First-principles data

1. BiMgGa2O6 [C2/c]: r²SCAN shifted to the HSE06 gap refractive index at long wavelengths 2.37, electronic permittivity 5.60, refractive index at 589 nm 2.32, birefringence at long wavelengths 0.399, birefringence at 589 nm 0.524, onset of direct absorption at 1 per μm 1.01 eV
2. Sr5Au3 [I4/mcm]: DFT (r2SCAN) mean Bader charge (Sr) 1.20 e, mean Bader charge (Au) -1.94 e